Calculated properties

HSE06 hybrid DFT predicts that orthorhombic V5FeC2 in Pmn21, no. 31 has a calculated band gap of 0.00 eV. optB88-vdW gives the (010) surface of CsHgFCl2 in P21/m (4.5 Å film) (remark: doubtful: the cells may differ in a second way, such as a distortion that only some of them made, so their differences needn't come from the stated change) a calculated band gap of 3.47 eV. HSE03 predicts that rhombohedral Sc4Pd2NiZn in R-3m, no. 166 has a calculated band gap of 0.00 eV. MS1 predicts that orthorhombic HfTi2Sb (001) in Cmcm, no. 63 (7.8 Å thin film) has a calculated band gap of 0.00 eV. HSE06+D3(BJ) predicts that monoclinic HfZrH4S4 in C2/m, no. 12 has a calculated band gap of 1.98 eV. DD-RSH-CAM gives orthorhombic Cs2Na4CuAgO4 in Cmmm, no. 65 a calculated band gap of 4.67 eV. TASK predicts that the (010) surface of MgCdS2 in Cm (10.2 Å film) has a calculated band gap of 3.95 eV. HSE06 hybrid DFT predicts that the (010) surface of Pd2NiTe2 in Ibam (11.3 Å film) has a calculated band gap of 0.00 eV.